Formula & Space group & Case & Theory & Remark & Result \\
\hline
Pb$_{2}$Cd$_{2}$S$_{3}$Se & R$\bar{3}$m & - & PET-OMAD-S (machine-learned potential) & - & volume per atom 23.1 Å3/atom \\
VFeRhPt & Pmmm & - & DFT (r2SCAN) & doubtful & d$_{max}$ from Rh to its first coordination shell 2.721 Å \\
TiMo2AlC2 & P63/mmc & - & DFT (r2SCAN) & - & near-Fermi-level density of states (DOS, window half-width ≈ 0.4 eV) 0.427 states/eV per atom \\
ZrTaN$_{2}$ & P$\bar{3}$m1 & - & PET-OMAD-S (machine-learned potential) & - & bulk modulus B$_{0}$ 267 GPa \\
Li$_{2}$SrTe$_{2}$ & P$\bar{3}$m1 & - & evGW0@PBEsol & - & calculated electronic band gap 3.73 eV \\
NaIn$_{3}$P$_{2}$Se$_{2}$ & P$\bar{4}$m2 & - & DFT (r2SCAN) & - & density ρ 4.334 g/cm3; average nearest-neighbor distance 2.606 Å; a-axis lattice constant 4.189 Å; lattice parameter c 12.83 Å; avg. NN distance at the Na site (4 neighbors) 2.842 Å \\
Ga5AlN6 & Cmmm & +2% biaxial strain in the (001) plane, other dimensions held & DFT (r2SCAN) & without LO-TO splitting & highest optical phonon frequency at Γ 617 cm-1 \\
Pt8SnGe & C2/m & - & DFT (r2SCAN) & - & E$_{form}$ -0.21 eV per atom \\
RbMgAgTe2 & I-4m2 & on the lattice of CsMgAgTe2 & DFT (r2SCAN) & - & calculated electronic band gap 1.91 eV \\
Rb2RuBr6 & Fm-3m & - & SevenNet-l3i5 (machine-learned potential) & - & Hill-averaged shear modulus G$_{H}$ 4.70 GPa; E$_{Hill}$ 12.32 GPa; c$_{11}$ 15.24 GPa; c$_{12}$ 8.65 GPa; c$_{44}$ 5.97 GPa; Hill-averaged Poisson ratio 0.311 \\
ZnAlAsS & R3m & - & r2SCAN+D3(BJ) & - & average electron effective mass 0.20 m_0 \\
Ti$_{3}$Sn & Pm$\bar{3}$m & +1% uniaxial strain along [111], other dimensions held & PET-MAD-S 1.6 (machine-learned potential) & - & min. optical phonon freq. at Γ (imag. as negative) 168.3 cm-1 \\
HfZrTi$_{2}$Ta$_{4}$Ge$_{4}$ & Amm2 & - & r2SCAN+SOC & - & volume per atom 17.8 Å3/atom \\
Sc$_{2}$SbTe & R$\bar{3}$m & - & DFT (r2SCAN) & - & a-axis lattice constant 4.160 Å; lattice parameter c 20.46 Å; density ρ 5.512 g/cm3; average nearest-neighbor distance 2.920 Å; shortest Sc nearest-neighbor distance 2.894 Å \\
LaYCu$_{2}$O$_{6}$ & R32 & - & HSEsol & doubtful: the cell and its end members may not have kept one structure & enthalpy of mixing ΔH$_{mix}$ from the R$\bar{3}$c end members LaCuO$_{3}$ and YCuO$_{3}$ 12.05 meV per atom \\
MoRu$_{3}$ & P6$_{3}$/mmc & - & MACE-MPA-0 (machine-learned potential) & - & E$_{form}$ -0.06 eV per atom \\